DFT results

According to r2SCAN ΔSCF on r2SCAN+rVV10 geometries, a surface Ru atom (bonded to 6 Al and 4 Ru, and to F and B of the adsorbate; 0.1 Å above the adsorbate-free surface's top heavy atom; one of 2 alike) beside intact adsorbed BF3 on bare RuAl(110) (coverage 1.00 per nm²) (remark: its lab check passed, but had no case like this) has a Ru 3d5/2 binding energy shift relative to the substrate peak of 0.03 eV, a Ru 3d5/2 CLS in the initial-state approximation, relative to the substrate peak of 0.14 eV and a final-state (screening) contribution to the Ru 3d5/2 binding energy shift from the substrate line of -0.11 eV. According to HSE06 on r2SCAN+rVV10 geometries, polar orthorhombic (Pca21) HfO2 with Ce on 12.5% of the cation sites ((111) film at -2% biaxial strain, one quasi-random Hf28Ce4O64 cell) (remark: not checked against measurements) has a theoretical band gap (counting any defect levels) of 4.00 eV. According to B2GP-PLYP-D3(BJ)//ωB97X-D3(BJ), the gas-phase dissociation AlH2(CF3) → AlH(CF3) + H (remark: not checked against measurements) has a bond dissociation energy at 0 K of 3.50 eV. According to r2SCAN+rVV10, one HF molecule in amorphous Si₄₀O₄₀N₁₈C₁₀H₁₄ cell representing SiOCN with 11 at.% H (guest at the saddle point, in the migration bottleneck of one glass model, centred 2.55 Å from the nearest atom before gas insertion, tightest contact H to O 2.33 Å) (remark: the glass is a bond-switching model; for the intact gas, which may also react with the glass) has an ω_harm of the guest (highest mode, fixed host) of 3930 cm⁻¹, a 2nd highest harmonic normal-mode frequency of the gas species with the glass network fixed of 360 cm⁻¹, a rigid-host harmonic frequency ω of guest mode 3 (in descending order of frequency) of 110 cm⁻¹, a guest harm. vib. freq. (4th highest, glass fixed) of 70 cm⁻¹ and a guest harm. vib. freq. (5th highest, glass fixed) of 60 cm⁻¹. According to HSE06, a boron-vacancy complex (BSi–VSi) in Si (charge -1, spin 1, about C3v symmetry, nucleus: Si with 3 Si at 2.36 to 2.37 Å, with the most spin, mean of 3 alike) (remark: the isotropic part lacks core polarization) has a ²⁹Si A-tensor principal component of least magnitude of -223 MHz, a ²⁹Si principal hyperfine coupling constant (intermediate in magnitude) of -224 MHz and a silicon-29 hyperfine interaction along the principal axis of strongest coupling of -280 MHz. At the ωB97M(2)//PBE0-D3(BJ) level, the gas-phase reaction SiFCl3 → SiCl3 + F shows a bond dissociation enthalpy (BDE) at 298 K of 642.0 kJ/mol. According to LAK on r2SCAN geometries, a Zn atom (bonded to 4 O at 1.94 to 1.99 Å) in Ga-Zn-O in the amorphous phase (Ga:Zn at. ratio 1:2) (no defects, quench #1) (remark: such values missed their lab check; a learned potential made the glass) has a ⁶⁷Zn C_Q of -12.5 MHz. According to RPBE//rev-vdW-DF2, the reaction RuO(tmm)* → RuO* + tmm* on Ru(10-11) (tmm: trimethylenemethane) (remark: this method puts whole depositions too far uphill) has a reaction energy at infinite separation of the adsorbed species of 0.15 eV.